First-principles data

CsFeO2 in P4_2/mnm by r²SCAN+U -> volume 22.3 Å3/atom
LaAuRuO4 in Pmc2_1 by r²SCAN -> volume 14.6 Å3/atom